GGA-PBEsol predicts that Zn₅Mg₃B [P6̄2m, #189] has a magnetic moment of 0.0 Bohr magnetons per atom.
HSE gives ZnNdSbO [P4/nmm, #129] (remark: 4f moments left out) a magnetic moment of 0.0 Bohr magnetons per atom.
optB86b-vdW gives C₃H₃O₃N₃ [R32, #155] a magnetic moment of 0.0 Bohr magnetons per atom.
r²SCAN+rVV10 predicts that Rb₂TeBr₂Cl₄ [I4/m, #87] has a magnetic moment of 0.0 Bohr magnetons per atom.
r²SCAN+rVV10 predicts that rock-salt YbSe [Fm-3m] has a magnetic moment of 0.0 Bohr magnetons per atom.
r²SCAN+rVV10 gives TlSbP2Se6 [P21] a magnetic moment of 0.0 Bohr magnetons per atom.
r²SCAN predicts that Bi₃PdRh₂Dy₃ [P6̄2m, #189] (remark: 4f moments left out) has a magnetic moment of 0.0 Bohr magnetons per atom.
r²SCAN+rVV10 gives Nb2Te3 [C2/m] a magnetic moment of 0.0 Bohr magnetons per atom.